Simulation summary

- IrCp(CO)₂-based thermal ALD of Ir on the Ir(111) substrate with O2 as the reactant gas, doses: 10 Pa for 2 s then 100 Pa for 10 s, with 5 s purges: a mean-field microkinetic model on r2SCAN+rVV10//rev-vdW-DF2 (worse than guessing on published processes) (remark: this model missed its lab check; the precursor already loosens a ligand as it lands; the model has no sink for the precursor's carbon, so any that stays limits growth; self-limited growth) net Ir growth per cycle at 300 °C 6.1 atoms/nm², net Ir growth per cycle at 400 °C 4.3 atoms/nm²